DFT results

At the r2SCAN meta-GGA level, BaRu₄Ta₅ [P4/nmm, No. 129] (remark: the magnetic order is undecided) shows a highest magnetic moment on any atom of 0.23 Bohr magnetons, a volume magnetization μ0M of 0.00 T, a Fermi-level spin polarization magnitude of 0.00 % and an energy advantage of parallel spin alignment over the best alternative arrangement of -2 meV per magnetic atom.
At the r2SCAN meta-GGA level, CoCrPt₆ [Fm-3m, No. 225] (remark: the magnetic order is undecided) shows a highest magnetic moment on any atom of 3.14 Bohr magnetons, a volume magnetization μ0M of 0.62 T, a Fermi-level spin polarization magnitude of 14 % and an energy advantage of parallel spin alignment over the best alternative arrangement of 1 meV per magnetic atom.
At the r2SCAN meta-GGA level, InMn₂N [P4/nmm, No. 129] shows a highest magnetic moment on any atom of 3.44 Bohr magnetons, a volume magnetization μ0M of 0.00 T, a Fermi-level spin polarization magnitude of 0.00 % and an energy advantage of parallel spin alignment over the best alternative arrangement of -241 meV per magnetic atom.
According to r2SCAN meta-GGA, MnPSc [Cmcm, No. 63] has a highest magnetic moment on any atom of 3.24 Bohr magnetons, a volume magnetization μ0M of 0.00 T and a Fermi-level spin polarization magnitude of 0.00 %.
At the r2SCAN meta-GGA level, Ni₉Pt [Cmmm, No. 65] shows a highest magnetic moment on any atom of 0.85 Bohr magnetons, a volume magnetization μ0M of 0.76 T, a Fermi-level spin polarization magnitude of 78 % and an energy advantage of parallel spin alignment over the best alternative arrangement of 35 meV per magnetic atom.
At the r2SCAN meta-GGA level, Ba₈O₆₄ReSe₈V₁₅ [Pm, No. 6] (remark: the magnetic order is undecided) shows a highest magnetic moment on any atom of 0.32 Bohr magnetons, a volume magnetization μ0M of 0.02 T and a Fermi-level spin polarization magnitude of 70 %.
According to r2SCAN meta-GGA, CoNiBeAl [F-43m] has a highest magnetic moment on any atom of 0.97 Bohr magnetons, a volume magnetization μ0M of 0.00 T, a Fermi-level spin polarization magnitude of 0.00 % and an energy advantage of parallel spin alignment over the best alternative arrangement of -70 meV per magnetic atom.
At the r2SCAN meta-GGA level, AlFeGa₂Mn₂ [Cmmm, No. 65] shows a highest magnetic moment on any atom of 3.32 Bohr magnetons, a volume magnetization μ0M of 0.00 T, a Fermi-level spin polarization magnitude of 0.00 % and an energy advantage of parallel spin alignment over the best alternative arrangement of -72 meV per magnetic atom.
According to r2SCAN meta-GGA, BaCs₇Pd₁₂S₁₆ [Cm, No. 8] (remark: the magnetic order is undecided) has a highest magnetic moment on any atom of 0.14 Bohr magnetons, a volume magnetization μ0M of 0.01 T and a Fermi-level spin polarization magnitude of 23 %.
According to r2SCAN meta-GGA, TiCoPtGa [F-43m] (remark: the magnetic order is undecided) has a highest magnetic moment on any atom of 1.71 Bohr magnetons, a volume magnetization μ0M of 0.42 T, a Fermi-level spin polarization magnitude of 92 % and an energy advantage of parallel spin alignment over the best alternative arrangement of 5 meV per magnetic atom.
According to r2SCAN meta-GGA, Ba₄CrS₈Ti [Pmc2₁, No. 26] (remark: the magnetic order is undecided) has a highest magnetic moment on any atom of 1.76 Bohr magnetons, a volume magnetization μ0M of 0.06 T and an energy advantage of parallel spin alignment over the best alternative arrangement of 0.0 meV per magnetic atom.
According to r2SCAN+U, HgMnO₁₂Te₃ [P2₁/c, No. 14] (remark: the magnetic order is undecided) has a highest magnetic moment on any atom of 2.58 Bohr magnetons, a volume magnetization μ0M of 0.15 T and an energy advantage of parallel spin alignment over the best alternative arrangement of 0.0 meV per magnetic atom.
At the r2SCAN+rVV10 level, Ba₂Cu₂Mn [P-3m1, No. 164] shows a highest magnetic moment on any atom of 3.93 Bohr magnetons, a volume magnetization μ0M of 0.34 T, a Fermi-level spin polarization magnitude of 16 % and an energy advantage of parallel spin alignment over the best alternative arrangement of 20.7 meV per magnetic atom.
According to r2SCAN meta-GGA, Ta3P4 [Imm2] has a highest magnetic moment on any atom of 0.11 Bohr magnetons, a volume magnetization μ0M of 0.03 T, a Fermi-level spin polarization magnitude of 2 % and an energy advantage of parallel spin alignment over the best alternative arrangement of 5 meV per magnetic atom.
According to r2SCAN+U, KNiH₉C₂O₁₀ [P-1, No. 2] (remark: the magnetic order is undecided) has a highest magnetic moment on any atom of 1.73 Bohr magnetons, a volume magnetization μ0M of 0.11 T and an energy advantage of parallel spin alignment over the best alternative arrangement of 0.0 meV per magnetic atom.
According to r2SCAN meta-GGA, CoPdPt [R-3m, No. 166] has a highest magnetic moment on any atom of 2.13 Bohr magnetons, a volume magnetization μ0M of 0.73 T, a Fermi-level spin polarization magnitude of 49 % and an energy advantage of parallel spin alignment over the best alternative arrangement of 5 meV per magnetic atom.
At the r2SCAN meta-GGA level, Sr2CoVAsO3 [P4/nmm] (remark: the magnetic order is undecided) shows a highest magnetic moment on any atom of 1.35 Bohr magnetons, a volume magnetization μ0M of 0.00 T, a Fermi-level spin polarization magnitude of 0.00 % and an energy advantage of parallel spin alignment over the best alternative arrangement of -1 meV per magnetic atom.
According to r2SCAN meta-GGA, ReV₂ [P4₂/mnm, No. 136] (remark: the magnetic order is undecided) has a highest magnetic moment on any atom of 0.08 Bohr magnetons, a volume magnetization μ0M of 0.02 T, a Fermi-level spin polarization magnitude of 1 % and an energy advantage of parallel spin alignment over the best alternative arrangement of 0.0 meV per magnetic atom.
At the r2SCAN meta-GGA level, Mn₅Pd₂ [Immm, No. 71] shows a highest magnetic moment on any atom of 3.98 Bohr magnetons, a volume magnetization μ0M of 0.00 T, a Fermi-level spin polarization magnitude of 0.00 % and an energy advantage of parallel spin alignment over the best alternative arrangement of -246 meV per magnetic atom.
At the r2SCAN meta-GGA level, AlO₆VY₂ [P2₁/c, No. 14] shows a highest magnetic moment on any atom of 1.46 Bohr magnetons, a volume magnetization μ0M of 0.00 T and an energy advantage of parallel spin alignment over the best alternative arrangement of -2 meV per magnetic atom.
At the HSE06 hybrid DFT level, GdLiN₄Si₂ [I-4, No. 82] (remark: the magnetic order is undecided) shows a highest magnetic moment on any atom of 6.90 Bohr magnetons, a volume magnetization μ0M of 0.92 T and an energy advantage of parallel spin alignment over the best alternative arrangement of 0.0 meV per magnetic atom.
At the r2SCAN+rVV10 level, Na12Fe12Te7SeO48 [R-3] shows a highest magnetic moment on any atom of 3.66 Bohr magnetons, a volume magnetization μ0M of 0.00 T and an energy advantage of parallel spin alignment over the best alternative arrangement of -55 meV per magnetic atom.
According to r2SCAN meta-GGA, Ge₂La₃Si [Cmcm, No. 63] (remark: the magnetic order is undecided) has a highest magnetic moment on any atom of 0.05 Bohr magnetons, a volume magnetization μ0M of 0.02 T, a Fermi-level spin polarization magnitude of 12 % and an energy advantage of parallel spin alignment over the best alternative arrangement of 1 meV per magnetic atom.
At the r2SCAN meta-GGA level, YMn2NbO6 [R3] shows a highest magnetic moment on any atom of 4.11 Bohr magnetons, a volume magnetization μ0M of 0.00 T and an energy advantage of parallel spin alignment over the best alternative arrangement of -51 meV per magnetic atom.